* dissociative ionization of gas-phase WBr3 by electron impact to give WBr2⁺ + Br + 2e⁻: PBE0-D3(BJ)//ωB97X-D3(BJ) (remark: not checked against measurements) E_th (thermochemical, 0 K) 11.67 eV
* thermal ALD of Rh on Rh(111) from [RhCl(CO)2]2, then H2, doses: 10 Pa for 2 s then 100 Pa for 10 s, with 5 s purges: a mean-field microkinetic model on r2SCAN+rVV10//rev-vdW-DF2 (worse than guessing on published processes) (remark: this model missed its lab check; the model has no sink for the precursor's carbon, so any that stays limits growth; the slab's lower magnetic state isn't used; self-limited growth) net Rh growth per cycle at 200 °C 3.8 atoms/nm², net Rh growth per cycle at 300 °C 5.0 atoms/nm²
* β-Si3N4, V_N–Hf_Si center, charge +1, on the N site with 3 Si at 1.73 Å, atom: Si with 3 N at 1.71 to 1.78 Å, 1.8 Å from the defect: HSE06 ΔSCF on r2SCAN geometries (remark: such values missed their lab check; the frozen core may make Si's shifts 10 to 20% too large) Si 2p core-electron binding energy shift (ΔCEBE) relative to the pristine lattice 0.46 eV
* gas-phase reaction [Y(OSiMe3)3]2 → 2 Y(OSiMe3)3: a collision-limit estimate on r2SCAN-D4//PBE0-D3(BJ) (remark: not checked against measurements) upper bound on log10(k∞/s⁻¹) at 200 °C -7.1, upper bound on log10(k∞/s⁻¹) at 300 °C -1.2, upper bound on log10(k∞/s⁻¹) at 400 °C 2.9
* splitting of cyclo[C(CHCH3)CHCHCHCH] into cyclo[C(CHCH2)CHCHCHCH] and atomic hydrogen on silicon-terminated IrSi(011) (all species adsorbed, axes b < a < c): RPBE//rev-vdW-DF2 (remark: not checked against measurements) ΔE of reaction with adsorbates at infinite separation 0.51 eV
* In-terminated InAs(001) capped with Al2O3, In atom (bonded to 3 O at 2.14 to 2.25 Å and 2 As at 2.66 to 2.91 Å; at the interface) in a stack: HSE06 ΔSCF (remark: atoms' shifts narrowly missed their lab check; one small model of the interface) In 3d chemical shift from the average binding energy in the bulk-like region of the InAs 0.43 eV
* molybdenum silicide (Mo3Si) (Pm-3n, No. 223), freestanding 0.78 nm thick membrane with (110) surface orientation, made, 9 atomic layers thick, Si-terminated top and bottom, current in the [001] direction at 300 K: PBEsol on rescaled r2SCAN geometries (remark: not checked against measurements) ballistic conductance per unit width 5.49 G₀/nm, ballistic electrical conductance divided by cross-section area 0.550 ×10¹⁵ S/m², ratio of ballistic conductance per cross-sectional area to that of the bulk 0.678, conductivity relative to bulk at the same constant relaxation time 0.394
* bare C54 TiSi2(001) surface, reaction RuCpEt(CO)2 → C9H9O2Ru* + H* (by C-H scission; RuCpEt(CO)2 = dicarbonyl(cyclopentadienyl)(ethyl)ruthenium), at a gas pressure of 10 Pa, in a 1.57 nm² simulation cell: transition-state theory on r2SCAN+rVV10 (remark: this method missed its lab check on sticking probabilities; includes a rearrangement of the surface; the adsorbed molecule has a nearly broken bond; the slab has a lower form; with estimated vibrations) Arrhenius activation energy for reaction from the adsorbed state (250 °C) 0.79 eV, log10 of the attempt frequency for reaction from the adsorbed state in s⁻¹ at 250 °C 12.7, log10[k(250 °C)/s⁻¹] for the adsorbed precursor state reacting 5.1
* initially bare rutile TiO2(110), after replacing 1.7 O per nm² by 2 Br each, 1.15 nm² cell: r2SCAN+rVV10 (remark: a rebuilt layer, which a real surface needn't reach; sensitive to the slab's thickness) mean Bader charge per added bromine atom bonded to 1 Ti -0.45 e, ⟨d(Br–Ti)⟩ for added Br bonded to 1 Ti 2.362 Å
* gas-phase dissociation Ru(C4H6)(CO) → Ru(CO) + 1,3-C4H6, ligand: butadiene: CCSD(T)//ωB97X-D3(BJ) (remark: not checked against measurements; some of this molecule's thresholds have a large triples correction) energy required to break the bond at T = 0 K 2.77 eV
* non-crystalline In–Ga–Zn oxide with [In]:[Ga]:[Zn] = 1:2:1, H atom (neighbours Zn at 1.67 Å (which has 3 O), Ga at 1.86 Å (5 O); nearest O at 2.45 and 2.55 Å) at interstitial H (charge -1; as H on metal; nearest metals Zn at 1.7 Å, Ga at 1.9 Å, Ga at 2.5 Å, Ga at 2.8 Å and Zn at 3.1 Å): LAK on r2SCAN geometries (remark: such values missed their lab check, which had only other elements; a learned potential made the glass; usually not the lowest form at this charge; includes a lasting rearrangement of the glass) nuclear quadrupole coupling constant C_Q of ²H 0.053 MHz, η (EFG) 0.31
* reaction of adsorbed Al(CH3CH(CH2)CH3)2 with adsorbed RhF6 to give adsorbed Al(CH3CH(CH2)CH3)2F and RhF5 on the Al/Rh-terminated (110) surface of RhAl: harmonic transition-state theory on rev-vdW-DF2 (remark: this method missed its lab check on barriers; further bonds break past the saddle) log10 of the reverse rate constant in s⁻¹ at 300 °C, per site at unit coverages -21.6
* rutile-phase TiO2 containing 4 Sc in place of Ti and 2 vacant O sites per 8 formula units, most stable of the configurations considered, sp. gr. P1, a ≤ b (ideal rutile axes), single domain at 0 K, cell fixed at its stress-free shape and volume: DFT-PBEsol (remark: the same calculation in r2SCAN+rVV10 missed its lab check; the rutile cell is probably only metastable; undoped rutile TiO2 comes out much too soft) a-axis relative permittivity between −1 and +1 MV/cm 27.2, induced polarization along the a axis at 1 MV/cm for the stiffer field polarity 2.31 μC/cm², energy storage density at 1 MV/cm along the a axis, in the stiffer sense 1.15 J/cm³, a-axis polarisation induced by a field of 1 MV/cm in the more polarisable sense 2.33 μC/cm², a-axis stored energy density U at 1 MV/cm for the softer polarity 1.17 J/cm³
* hydroxylated α-cristobalite SiO2(101) with 4.9 single silanols per nm², reaction O-H* + SiMe3Cl + H2O → O-SiMe3* + HCl + H2O (first ligand exchange), periodic surface cell, 1.63 nm²: transition-state theory on HSE06-D3(BJ)//r2SCAN+rVV10 (remark: r2SCAN+rVV10 missed its lab check on barriers) log10(k/s⁻¹) from the adsorbed state at 100 °C -5.8, log10(k/s⁻¹) from the adsorbed state at 200 °C -2.3, log10(k/s⁻¹) from the adsorbed state at 300 °C 0.0, log10(k/s⁻¹) from the adsorbed state at 400 °C 1.6
* brookite TiO2:Sn (7 Sn_Ti in 8 f.u.), single SQS, zero stress, space group P1: HSE06 on r2SCAN+rVV10 geometries (remark: not checked against measurements; the brookite cell's phonons weren't tested) theoretical bandgap 3.64 eV
* gaseous SbF2⁻, singlet, anion of: antimony difluoride: ωB97X-D3(BJ) Sb–F interatomic distance (central atom to ligand) 1.989 Å, angle subtended at Sb by two F atoms 94 degrees
* A-La2O3, point defect B_i: hybrid DFT (HSE06) (remark: a lower state may be missing; a further charge may be stable; this method missed its lab check) highest thermodynamically stable charge state 3 e, lower end of the stable charge-state range -3 e
* wurtzite Al0.83Sc0.17N with La on 4.17% of the cation sites, stress-free, one quasi-random Al38Sc8La2N48 cell: r2SCAN+rVV10 mean Born effective charge of N, ⊥ c -2.72 e, average Born effective charge of N, ∥ c -2.85 e
* the reaction MoO2(CH3)F* + H* → MoO2F* + CH4* on Mo(110): r2SCAN+rVV10//rev-vdW-DF2 (remark: the same calculation in rev-vdW-DF2 missed its lab check; the saddle is only one stage's, and another may be higher; DFT didn't follow the whole path) barrier height from the separately adsorbed reactants 0.83 eV
* gallium arsenide (GaAs), H_i–As_Ga center, in the q = -1 charge state: DFT (r2SCAN) mean Bader charge per atom for 3 Ga atoms lying 5.2 Å from the defect center 0.66 e
* C2H2* → CHC* + H* step on an Al3Ti(110) slab: non-spin-polarized r2SCAN+rVV10//rev-vdW-DF2 in VASP (remark: the same calculation in rev-vdW-DF2 missed its lab check; these minima needn't be the lowest) forward reaction barrier relative to the local minimum directly before the TS 0.469 eV, reverse activation barrier from the local minimum immediately after the transition state 0.097 eV
* freestanding Hf0.5Zr0.5O2 membrane with (011) faces and 8 cation layers, derived from the monoclinic P21/c polymorph, hafnium and zirconium occupying alternate planes, 1 H2O added to each face of the 38 Å² cell: PBEsol on r2SCAN+rVV10 geometries (remark: not checked against measurements; sensitive to the arrangement of H) abs(E_vac(top face) − E_vac(bottom face)) 0.00 eV
* lone aluminum adatom on suspended monolayer 1H-MoS2 with one Mo vacancy and its entire first S coordination shell of six atoms also vacant, at its landing site: r2SCAN+rVV10 net Bader charge of Al 0.34 e, Hirshfeld moment on Al 0.04 μ_B, M_tot 1 μ_B, shortest Al–Mo interatomic distance 2.97 Å
* amorphous-phase In2O3, O atom (bonded to 4 In at 2.10 to 2.38 Å), quenched, defect-free, sample ID 4: DFT (r2SCAN) (remark: such values missed their lab check; a learned potential made the glass) nuclear quadrupole coupling constant C_Q of ¹⁷O -1.40 MHz, η (EFG) 0.80
* Al/Y co-doped Hf0.5Zr0.5O2 (3.12/3.12 cat.%, antipolar o-phase, Pbca) with 1.56% of its O sites vacant for charge balance, unstressed, disorder represented by a single Hf15Zr15AlYO63 quasirandom cell: DFT-PBEsol (remark: not checked against measurements) theoretical bandgap (counting any defect levels) 3.82 eV
* t-Hf0.5Zr0.5O2:Sb (P42/nmc) with 12.5% Sb on the cation sublattice and 3.12% charge-compensating V_O on the O sublattice, unstressed, disorder represented by a single Hf14Zr14Sb4O62 quasirandom cell: r2SCAN+rVV10 (remark: the tetragonal cell is distorted, and is tetragonal only on average) effective CN of Sb 4.1, mean bond length of antimony atoms 2.100 Å, effective CN of Hf 6.5, mean bond length of hafnium atoms 2.129 Å, effective CN of Zr 6.5, mean bond length of zirconium atoms 2.144 Å
* gaseous CH2: ωB97M-V//PBE0-D3(BJ) ground-state spin multiplicity 3
* one Y atom on a free-standing trigonal-prismatic (1H) TaS2 monolayer lacking one S atom in the upper face and the S atom directly beneath it, at its landing site: rev-vdW-DF2 net Bader charge of Y 1.54 e, Hirshfeld moment on Y 0.01 μ_B, M_tot 0.37 μ_B, shortest Y–S interatomic distance 2.57 Å, shortest Y–Ta interatomic distance 3.04 Å
* perovskite compound SrHfO3, (110) thin film at a biaxial misfit strain of +2%, Pnma symmetry, a ≤ b in pseudocubic notation, single-domain state at 0 K, mechanically clamped: DFT-PBEsol (remark: not checked against measurements) minimum principal static relative permittivity 29.2, second-largest eigenvalue of the total (electronic + ionic) dielectric tensor 32.8, maximum static dielectric eigenvalue ε_max 44.4
* C2H2(ads) → CHC(ads) + H(ads) on ε-TaN(10-11) (N termination): harmonic transition-state theory on RPBE//rev-vdW-DF2 200 °C forward rate constant, log10(k/s⁻¹) -0.1, 300 °C forward rate constant, log10(k/s⁻¹) 2.3, 400 °C forward rate constant, log10(k/s⁻¹) 4.0, log10 of the reverse rate constant in s⁻¹ at 300 °C, per site at unit coverages 2.9, log10 of the reactive uptake coefficient per gas-surface collision at T = 300 °C 0.0
* the reaction SiClCH3* → SiCH3* + Cl* on Si-terminated MnP-type RhSi(011) (axes b < a < c): r2SCAN+rVV10//rev-vdW-DF2 (remark: the same calculation in rev-vdW-DF2 missed its lab check) forward barrier E_a,fwd, referenced to the adsorbed reactant 0.25 eV
* oxygen vacancy near the a-HfO2/a-InGa3Zn2O8 interface, 0.7 Å into the amorphous InGa3Zn2O8 from interface 1, total charge 0, reaction: the O vacancy + H2 → 2 H on its cations: hybrid DFT (HSE06) (remark: one path at one site in one model; an end point may not be fully relaxed; may include a change elsewhere in the stack; the products have a lower arrangement; not checked against measurements) final-state energy, E_FS, with the bare neutral site and H2 in the gas phase as the energy zero 1.36 eV